Simulation summary

PBEsol (partly with r2SCAN force constants) + T-matrix predicts that B on Mg's site in MgO in Fm-3m (charge -1, B relaxed off the site) (remark: not checked against measurements; the defect's scattering is probably a little low; a charged defect's resonance can depend on the cell's size) has a lowest frequency of resonant phonon scattering, identified from phase shifts, sharp or broad of 4.8 THz.
HSE06 (partly with r2SCAN force constants) + T-matrix predicts that W_Ge in Ge (germanium) (uncharged, 2 unpaired e⁻) (remark: not checked against measurements; leaves out scattering by the defect's spin or reorientation; from a small supercell, whose images affect the defect strongly) has a lowest frequency of resonant phonon scattering, identified from phase shifts, sharp or broad of 1.9 THz.
r2SCAN + T-matrix predicts that Ni_Si in zinc-blende Ge0.5Si0.5 (ordered model, charge q = 0) (remark: not checked against measurements; rough, as its electronic state depends on the k-points; the real, disordered material conducts heat much less well) has a lowest frequency of resonant phonon scattering, identified from phase shifts, sharp or broad of 0.97 THz.
PBEsol (partly with r2SCAN force constants) + T-matrix gives interstitial As in zinc-blende BP in F-43m (charge -1) (remark: not checked against measurements; from a small supercell, whose images affect the defect strongly) a lowest frequency of resonant phonon scattering, identified from phase shifts, sharp or broad of 3.9 THz.
PBEsol (partly with r2SCAN force constants) + T-matrix predicts that Sn on C's site in 3C-SiC in F-43m (charge +2, 2 unpaired electrons) (remark: not checked against measurements; the defect's scattering is probably a little low; a charged defect's resonance can depend on the cell's size; leaves out scattering by the defect's spin or reorientation; rough, as its electronic state depends on the k-points) has a lowest frequency of resonant phonon scattering, identified from phase shifts, sharp or broad of 3.0 THz.
PBEsol (partly with r2SCAN force constants) + T-matrix gives Ti_Si in Si (elemental silicon) (zero net charge) (remark: not checked against measurements; from a small supercell, whose images affect the defect strongly) a lowest frequency of resonant phonon scattering, identified from phase shifts, sharp or broad of 2.2 THz.
PBEsol (partly with r2SCAN force constants) + T-matrix gives oxygen vacancies in cubic diindium trioxide (q = +2) (remark: not checked against measurements; the defect's scattering is probably a little low; a charged defect's resonance can depend on the cell's size; the change in the bonds probably reaches beyond the atoms calculated; a lower structure may have been missed; this charge state may not be the stable one) a lowest frequency of resonant phonon scattering, identified from phase shifts, sharp or broad of 3.1 THz.
HSE06 (partly with r2SCAN force constants) + T-matrix predicts that In_Be in wurtzite beryllium monoxide in P63mc (q = -1) (remark: not checked against measurements; the defect's scattering is probably a little low; a charged defect's resonance can depend on the cell's size; from a small supercell, whose images affect the defect strongly) has a lowest frequency of resonant phonon scattering, identified from phase shifts, sharp or broad of 3.3 THz.
HSE06 (partly with r2SCAN force constants) + T-matrix gives Au on Zn's site in wurtzite ZnO in P63mc (charge -1, Au relaxed off the site) (remark: not checked against measurements; the defect's scattering is probably a little low; a charged defect's resonance can depend on the cell's size) a lowest frequency of resonant phonon scattering, identified from phase shifts, sharp or broad of 1.7 THz.
r2SCAN + T-matrix predicts that Cu_Al in α-aluminum(III) oxide (net charge -2, off-centre Cu in the optimised geometry) (remark: not checked against measurements; the defect's scattering is probably a little low; a charged defect's resonance can depend on the cell's size) has a lowest frequency of resonant phonon scattering, identified from phase shifts, sharp or broad of 2.8 THz.
PBEsol (partly with r2SCAN force constants) + T-matrix predicts that O_As in GaAs (gallium monoarsenide) (neutral charge state, spin S = 1/2, off-site relaxation of oxygen) (remark: not checked against measurements; leaves out scattering by the defect's spin or reorientation; rough, as it relaxed to another structure than r2SCAN's; that move may be an artifact of one k-point) has a lowest frequency of resonant phonon scattering, identified from phase shifts, sharp or broad of 3.2 THz.
r2SCAN + T-matrix predicts that Au_Ga in monoclinic gallium sesquioxide (Ga_oct site, defect charge +2) (remark: not checked against measurements; the defect's scattering is probably a little low; a charged defect's resonance can depend on the cell's size) has a lowest frequency of resonant phonon scattering, identified from phase shifts, sharp or broad of 5.7 THz.
PBEsol (partly with r2SCAN force constants) + T-matrix predicts that P_i in AlAs (aluminium arsenide) (q = -1) (remark: not checked against measurements; the defect's scattering is probably a little low; a charged defect's resonance can depend on the cell's size; from a small supercell, whose images affect the defect strongly) has a lowest frequency of resonant phonon scattering, identified from phase shifts, sharp or broad of 1.8 THz.
r2SCAN + T-matrix gives Cu incorporated on the B sublattice in zinc-blende BN (defect charge -1, spin magnetic moment 1 μ_B) (remark: not checked against measurements; the defect's scattering is probably a little low; a charged defect's resonance can depend on the cell's size; leaves out scattering by the defect's spin or reorientation; rough, as its electronic state depends on the k-points; the force constants are rough) a lowest frequency of resonant phonon scattering, identified from phase shifts, sharp or broad of 4.9 THz.